We ran r2SCAN on a nearest-neighbor Nb(Zr)–H(i) pair in monoclinic ZrO2 (P2_1/c, monoclinic) (charge 0) (remark: such values missed their lab check) and found that its O 1s binding energy shift from the defect-free crystal in the initial-state approximation, for one atom 1.9 Å from the defect centre (lower value of 2 site types at this distance) is 0.08 eV, its initial-state O 1s core-level shift (CLS, binding-energy scale) from pristine bulk for one atom in the shell 1.9 Å from the defect center, higher in value of the shell's 2 site classes is 0.24 eV, its O 1s XPS binding energy shift from the pristine host (initial-state approximation, one atom 2.0 Å away from the defect center) is 0.46 eV, its O 1s XPS binding energy shift from the pristine host (initial-state approximation, one atom 2.1 Å away from the defect center) is 0.04 eV, its O 1s XPS binding energy shift from the pristine host (initial-state approximation, one atom 2.8 Å away from the defect center) is 0.09 eV and its O 1s XPS binding energy shift from the pristine host (initial-state approximation, one atom 2.9 Å away from the defect center) is -0.01 eV. We ran r2SCAN+rVV10 on the reaction O-H* + Zr(NMe2)4 → O-Zr(NMe2)3* + HNMe2 (first ligand exchange) on hydroxylated monoclinic-phase HfO2(001) at 7.6 bridging OH per nm² (1.06 nm² cell) (remark: this method missed its lab check on barriers; no saddle was found; the barrier from the intact adsorbed state is unknown) and found that its ΔE‡ from the start of the reaction path is 0.00 eV and its overall energy barrier including desorption (largest rise from any state to a subsequent one) is 0.59 eV. When an In atom (bonded to 5 O; to 6 O without the defect; 2.66 Å from the defect) at an O vacancy holding one H (charge +1; as H on metal; the missing O was bonded to 4 In; nearest metals In at 1.9 Å, In at 2.2 Å, In at 2.2 Å, In at 2.7 Å and In at 3.4 Å) in amorphous In2O3 is calculated with r2SCAN (remark: not checked against measurements; a learned potential made the glass; without the cell's charged background, about 0.2 eV higher per unit of positive charge; with the core hole its sign may differ), the In 1s binding energy shift without final-state effects, relative to the In average in the defect-free film is 0.26 eV and the In 1s binding energy shift in the initial-state approximation, relative to the same atom without the defect is 0.03 eV. We ran transition-state theory on PBEsol on a single Bi adatom at an A step (with a square microfacet) of Rh(111) (remark: the same calculation in r2SCAN+rVV10 missed its lab check on barriers; the prefactor is assumed, and may be tenfold off) and found that its kex,down per path (T = 25 °C) is 0.021 s⁻¹, its kex,down per path (T = 100 °C) is 12 s⁻¹, its kex,down per path (T = 250 °C) is 18000 s⁻¹ and its kex,down per path (T = 400 °C) is 1e+06 s⁻¹. When the aqueous cleavage of the In-P bond of In(OH)2(H2O)-PH2 (a cluster model of InP) by acid hydrolysis with H3O⁺ (3 further explicit waters, etchant at 1 mol/L, hydrolysis) is calculated with DLPNO-CCSD(T)/CBS//B3LYP-D4 plus ωB97M-V/SMD solvation (remark: this method missed its lab check; includes the metal's uptake of water; the metal may hold too few waters), the Gibbs energy of the first transition state relative to the separated reactants, 3 H transfers, 25 °C is 58.4 kJ mol⁻¹, the free energy of the intermediate with respect to the isolated reactants at 25 °C (bond unbroken, no new group on the metal center except water) is -6.6 kJ mol⁻¹ and the Gibbs free energy of the product complex relative to the separated reactants at 25 °C is -13.2 kJ mol⁻¹. We ran harmonic transition-state theory on r2SCAN+rVV10//rev-vdW-DF2 on the reaction Si2H6* → 2 SiH3* on Ru(0001) precovered with 2.5 acac per nm² (1.59 nm² cell, acac: acetylacetonate) (remark: the same calculation in rev-vdW-DF2 missed its lab check on clean surfaces' barriers) and found that its log10 of the reverse rate constant in s⁻¹ at 300 °C, per site at unit coverages is 5.2. We ran ωB97M-V//r2SCAN+rVV10 on tBuNH2 adsorbed on Si(111), with one H on each top Si atom (coverage 0.87 per nm², intact) (remark: not checked against measurements) and found that its binding energy to the surface (negative if bound) is -0.31 eV. We ran r2SCAN on HSE06 geometries on Mg on Si's site next to vanadium (V, which isn't a vacancy) on Si's site in 4H-SiC (P63mc) (4H polytype, charge 0, spin 1/2, on the hexagonal site of Si and the quasi-cubic site of Si, about C1 symmetry, nucleus: Si with 4 C at 1.85 to 1.89 Å, 1.85 Å from the atom with the most spin, the higher in isotropic coupling's size of 2 such) (remark: the isotropic part lacks core polarization) and found that its isotropic part of the ²⁹Si hyperfine tensor is 25.4 MHz and its axial component b of the ²⁹Si hyperfine tensor (A∥ = a + 2b) is -1.71 MHz. We ran r2SCAN on an O atom (bonded to 2 Ga and 1 Zn; 2.91 Å from the defect) at an O vacancy holding one H (charge -1; as H on metal; the missing O was bonded to 2 In and 2 Zn; nearest metals Zn at 1.7 Å, In at 1.8 Å, Zn at 2.0 Å, In at 2.4 Å and In at 3.5 Å) in amorphous In-Ga-Zn-O (In:Ga:Zn = 2:1:3) (remark: not checked against measurements; a learned potential made the glass; it may ionize in a larger cell; metals trap two of the electrons, and in HSE06 such forms are almost never as stable as charge +1; without the cell's charged background, about 0.2 eV higher per unit of positive charge; with the core hole its sign may differ) and found that its O 1s binding energy shift without final-state effects, relative to the O average in the defect-free film is 0.09 eV and its O 1s binding energy shift in the initial-state approximation, relative to the same atom without the defect is 0.03 eV. When the band of the Hf-O stretch of OH bonded to Hf (mixed with the Ti-O stretch of O bonded to C, Hf and Ti; Hf-O stretch of O bonded to Hf and Ti; 2 modes per cell) at the reacting site after the step Hf-O-H* + Ti(OMe)4 → Hf-O-Ti(OMe)3* + MeOH (earlier: HfCl4 binds at O-H and loses Cl as HCl, then H2O replaces the grafted group's Cl with OH, releasing HCl (three times)) on alpha-cristobalite SiO2 (101) surface carrying 4.9 × 10¹⁴ single silanols/cm² (1.6 nm² cell) is calculated with PBEsol (remark: such values missed their lab check in r2SCAN+rVV10; the product may have lower forms; less sure, as it couples to atoms that were held), the harmonic vibrational frequency (intensity-weighted average) is 514 1/cm. When the reaction N2H4* → 2 NH2* on Ir(111) precovered with 2.5 Me-amd per nm² (1.61 nm² cell, Me-amd: N,N'-dimethylacetamidinate) is calculated with harmonic transition-state theory on optB88-vdW//rev-vdW-DF2 (remark: the same calculation in rev-vdW-DF2 missed its lab check on clean surfaces' barriers), the log10 of the rate constant of the forward reaction in s⁻¹ at 200 °C is 8.7, the log10 of the rate constant of the forward reaction in s⁻¹ at 300 °C is 9.3, the log10 of the rate constant of the forward reaction in s⁻¹ at 400 °C is 9.8 and the log10 of the reverse rate constant in s⁻¹ at 300 °C, per site at unit coverages is 1.2. When the reaction HCl* → Cl* + H* on Si-terminated NiSi2(111) precovered with 9.5 Cl per nm² (1.15 nm² cell) is calculated with RPBE//rev-vdW-DF2 (remark: the surface itself rearranges; the layer rearranges into a higher form than its reference, and a lower one may exist), the transition-state energy relative to the adsorbed reactant is 1.94 eV, the activation energy of the reverse reaction from the separately adsorbed products is 1.34 eV, the transition-state energy referenced to the vapour-phase reactant is 1.98 eV and the transition-state energy relative to that on the clean surface, both referenced to the gas phase is 1.54 eV. We ran LDA on rescaled PBEsol geometries on the crystal surface cut parallel to the (11 -1 1) plane of Pt (Fm-3m, cubic) (unreconstructed, vicinal to (100)) (remark: not checked against measurements) and found that its γ_surf is 2.41 J/m². We ran r2SCAN on an O atom (bonded to 1 In, 1 Ga and 1 Zn; 3.18 Å from the defect) at an O vacancy holding two H (charge 0; as two H on metals; the missing O was bonded to 3 In and 1 Ga; nearest metals Ga at 1.9 Å, In at 2.3 Å, In at 2.4 Å, In at 2.8 Å and Zn at 3.3 Å) in amorphous InGaZnO4 of low density (5.53 g/cm³) (remark: such values missed their lab check; a learned potential made the glass; includes a lasting rearrangement of the glass) and found that its ¹⁷O NMR quadrupolar coupling parameter C_Q is 4.11 MHz and its EFG tensor asymmetry is 0.58. We ran RPBE//rev-vdW-DF2 on Ni(CH2CHCH2)2* → Ni(CH2CHCH2)(CH2CHCH)* + H* on Al/Ni-terminated NiAl(110) with 5.3 preadsorbed C2H5 per nm² (0.94 nm² cell) (remark: the layer has a lower arrangement that the search missed; the layer rearranges into a higher form than its reference, and a lower one may exist) and found that its transition-state energy referenced to the vapour-phase reactant is 3.89 eV. We ran HSE06 on W on Hf's site next to interstitial H in HfZrO4 (Pc) (polar orthorhombic phase, Hf and Zr in alternate (001) planes, charge -1, spin 1, about C1 symmetry, nucleus: O with 1 W at 2.14 Å, 2 Zr at 2.14 to 2.23 Å and 1 Hf at 2.28 Å, 2.14 Å from the atom with the most spin) and found that its ¹⁷O HFC principal value Aii (lowest in magnitude) is 0.17 MHz, its intermediate-magnitude principal value of the ¹⁷O hyperfine tensor is -6.88 MHz, its ¹⁷O HFC principal value Aii (greatest in magnitude) is -10.8 MHz and its core-polarization contribution to the ¹⁷O isotropic hyperfine coupling constant is 2.90 MHz. We ran r2SCAN on r2SCAN+rVV10 geometries on a surface F atom (bonded to 3 Zn; 1.8 Å below the adsorbate-free surface's top heavy atom) beside reacted ClF3 (split into ClF2 (on O and Zn) and F (on Zn)) on fluorinated wurtzite ZnO(10-10), with 11.9 F per nm² (coverage 0.75 per nm²) (remark: the surface is metastable, as it has a lower form; other products may be lower) and found that its ground-state q_Bader(F) is -0.77 e and its final-state partial charge on F from Bader analysis, including the charge of the core hole is -0.05 e. When the recoil ejection of O from the surface of hydroxylated anatase TiO2(001), with 4.7 terminal OH per nm² (kick along the outward normal to the O atom, which has 2 O-Ti bonds to the surface and lies 1.62 Å below the highest atom, 1.28 nm² cell at 0 K) is calculated with r2SCAN molecular dynamics (remark: not checked against measurements; from the kinematics of one elastic head-on hit from behind, so not a sputtering threshold), the He ion energy at which the maximum energy transfer equals the threshold recoil energy is 15.8 eV, the Ne ion energy at which the maximum energy transfer equals the threshold recoil energy is 10.2 eV, the Ar ion energy at which the maximum energy transfer equals the threshold recoil energy is 12.4 eV, the Kr ion energy at which the maximum energy transfer equals the threshold recoil energy is 18.8 eV, the Xe ion energy at which the maximum energy transfer equals the threshold recoil energy is 26.1 eV and the incident e⁻ energy at the onset of ejection by direct momentum transfer is 69.1 keV. When a nearest-neighbor P(In)–Se(P) pair in cubic InP (F-43m, cubic) (in its lowest form at each charge) is calculated with r2SCAN (remark: the pair may not be bound), the (2+/+) level relative to the valence band maximum is 0.03 eV, the pressure coefficient of ε(+2/+1) − EV is -4 meV/GPa and the pressure dependence of the (+2/+1) level depth below EC, d(EC − ET)/dP is 89 meV/GPa. We ran HISS on a Si vacancy with added H near the interface of nitrided SiO2 on 4H-SiC(11-20) (2.2 Å into the 4H-SiC from interface 1) (remark: one site in one model; a metastable level in HSE06; the passivant doesn't stay bonded at the defect; the defect moves or rebonds away from this site; includes a wider rearrangement of the stack; its depth differs with its charge; a broken-symmetry spin state; the same calculation in HSE06 missed its lab check) and found that its thermodynamic charge-state transition energy (+1/0) measured from the valence band top of 4H-SiC is 0.57 eV. When a ferroelectric o-phase (Pca21) ZrO2 (001) layer between two grounded V-terminated VN (111) contacts (8 cation planes thick, rock-salt VN strained to fit the film, abrupt single-domain model, polarization counted from cubic fluorite) is calculated with RPBE on r2SCAN+rVV10 geometries (remark: the same calculation in r2SCAN+rVV10 missed its lab check; the electrode is strained by up to 5.0%; includes any change in the interface's bonding), the switching-induced shift of the electron injection barrier (P away from minus toward the electrode) is -0.39 eV. We ran HSE06 ΔSCF on an O atom (bonded to 2 Si at 1.62 to 1.66 Å with an angle of 136°; 3.6 Å from the defect's centre; 0.5 Å into the amorphous SiO2 from the interface) at a Si dangling bond (backed by three Si, a centre of the Pb family) (charge 0; spin moment 1 μB; 1.1 Å into the Si from the interface) in a stack of SiO2 on (111)-oriented Si (remark: atoms' shifts narrowly missed their lab check; one small model of the interface; the mean of any spin-split line) and found that its core-level shift (CLS) of O 1s from its mean binding energy inside the pristine (defect-free) amorphous SiO2 is -1.09 eV. When the intermediate in the aqueous cleavage of the Ge-O bond of Ge(GeH3)3-OGeH3 (a cluster model of germanium's native oxide) by acid hydrolysis with H3O⁺ (3 further explicit waters, etchant at 1 mol/L, associative path; at this point: adduct) is calculated with ωB97M-V/SMD//B3LYP-D4, the Ge(central)–O(leaving) Wiberg index is 0.20, the charge of the central Ge in Knizia's intrinsic atomic orbital scheme is 0.37 e and the partial charge on the leaving oxygen from intrinsic atomic orbital analysis is -0.81 e. We ran HSE06 on r2SCAN geometries on an O atom (bonded to 2 Ga and 1 Zn; 3.91 Å from the defect) at interstitial H (charge +1; as a hydroxyl; nearest metals Ga at 2.4 Å, Ga at 2.4 Å, Ga at 2.7 Å, In at 3.1 Å and Ga at 3.1 Å) in amorphous In-Ga-Zn-O (In:Ga:Zn = 1:4:1) (remark: such values missed their lab check; a learned potential made the glass) and found that its ¹⁷O NMR quadrupolar coupling parameter C_Q is -5.01 MHz.